{"compound": "TlGeSbCl6", "space_group": "No. 149", "system": "in the unit cell of TlGeSbBr6", "method": "r2SCAN meta-GGA", "calculated smallest direct gap [eV]": 2.935}
{"compound": "MgHg2Se2Te", "space_group": "No. 44", "method": "r2SCAN0", "calculated smallest direct gap [eV]": 1.700}